First-principles data

1. ZrO₂ in the polar orthorhombic Pca2_1 structure doped with Sn at 3.12% of cation sites and containing uncompensated O vacancies at 3.12% of O sites, fully relaxed at zero stress, one Zr₃₁SnO₆₂ special quasirandom structure, uniform switching path that exchanges the polar and spacer layers: DFT-LDA (remark: not checked against measurements) polarisation switching barrier 28.0 meV per formula unit, E_reversed − E_initial (dopants fixed in place) -0.1 meV per formula unit, spontaneous polarisation along c, taken as half the switched charge 54.5 μC/cm2
2. polar orthorhombic (Pca21) ZrO2 with Ba on 3.12% of the cation sites and compensating vacancies on 1.56% of the O sites, (111) film at -3% biaxial strain, one quasi-random Zr31BaO63 cell, lowest unconstrained path found for polarization reversal in 32 formula units: HSE06 on r²SCAN+rVV10 geometries (remark: not checked against measurements) polarisation switching barrier 21.3 meV per formula unit
3. wz-GaN with a cation-site Y concentration of 8.33%, stress-free, one Ga₄₄Y₄N₄₈ SQS, most favourable unconstrained ferroelectric reversal path identified in a cell of 48 f.u.: r²SCAN+rVV10 (remark: not checked against measurements) polarisation switching barrier 101.7 meV per formula unit
4. o-ZrO₂ (Pca2₁, polar), film orientation (111), biaxial strain -1%, switching mode uniform, path via Pbcm with O through the cation planes: DFT (PBEsol) (remark: not checked against measurements) polarisation switching barrier 129.9 meV per formula unit, spontaneous polarisation along c, taken as half the switched charge 65.0 μC/cm2
5. wz-AlN with a cation-site Sc concentration of 50%, (0001) film, 0% biaxial strain, one Al₂₄Sc₂₄N₄₈ SQS, lowest-barrier unconstrained switching path found, 48 f.u.: r2SCAN meta-GGA (remark: not checked against measurements) polarisation switching barrier 42.4 meV per formula unit
6. polar Pca2₁ phase of HfO₂ with 3.12 cat.% Si, stress-free, one Hf₃₁SiO₆₄ SQS, most favourable unconstrained ferroelectric reversal path identified in a cell of 32 f.u.: r2SCAN meta-GGA (remark: not checked against measurements) polarisation switching barrier 28.8 meV per formula unit
7. ZrO₂ (polar orthorhombic, Pca2_1) co-doped with Y on 3.12% and Sc on 3.12% of cation sites, with charge-compensating vacancies on 1.56% of the O sublattice, zero external stress, single Zr₃₀YScO₆₃ SQS cell, concerted ferroelectric switching by O migration across the cation layers via Pbcm: DFT-LDA (remark: not checked against measurements) polarisation switching barrier 133.7 meV per formula unit, E_reversed − E_initial (dopants fixed in place) 2.2 meV per formula unit, spontaneous polarisation along c, taken as half the switched charge 66.3 μC/cm2
8. polar orthorhombic (Pca21) ZrO₂ with Y on 6.25% of the cation sites and compensating vacancies on 1.56% of the O sites, with the dopants filling adjacent cation planes in turn, normal to the polar phase's b axis, unclamped Zr₃₀Y₂O₆₃ supercell, homogeneous polarization inversion that interconverts the polar and nonpolar layers: DFT-LDA (remark: not checked against measurements) polarisation switching barrier 24.7 meV per formula unit, E_reversed − E_initial (dopants fixed in place) 11.1 meV per formula unit, spontaneous polarisation along c, taken as half the switched charge 50.3 μC/cm2
9. polar o-HfO₂ with 3.12% of the cations replaced by Ca and 1.56% of the O sites left vacant as compensation, ε = -2% (biaxial), (111) film, Hf₃₁CaO₆₃ SQS supercell, uniform P reversal, oxygen moving across the cation planes via a Pbcm structure: DFT (PBEsol) (remark: not checked against measurements) polarisation switching barrier 149.6 meV per formula unit, E_reversed − E_initial (dopants fixed in place) 0.4 meV per formula unit, spontaneous polarisation along c, taken as half the switched charge 64.9 μC/cm2
10. La,Nb-codoped polar orthorhombic ZrO₂ (Pca2₁) with 6.25% La and 6.25% Nb on the cation sites, zero pressure, single Zr₂₈La₂Nb₂O₆₄ SQS realization, uniform (no nucleation or domain walls) switching through the tetragonal phase: DFT-LDA (remark: not checked against measurements; probably an upper bound) polarisation switching barrier 22.6 meV per formula unit
11. polar Pca2₁ phase of Hf₀.₅Zr₀.₅O₂ with 25 cat.% Ti, zero external stress, single Hf₁₂Zr₁₂Ti₈O₆₄ SQS cell, concerted ferroelectric switching by O migration across the cation layers via Pbcm: HSE06 on r²SCAN+rVV10 geometries (remark: not checked against measurements) polarisation switching barrier 132.0 meV per formula unit
12. wz-AlN with a cation-site Sc concentration of 25%, (0001) film, +1% biaxial strain, one Al₃₆Sc₁₂N₄₈ SQS, lowest-barrier unconstrained switching path found, 48 f.u.: r²SCAN+rVV10 (remark: not checked against measurements) polarisation switching barrier 71.0 meV per formula unit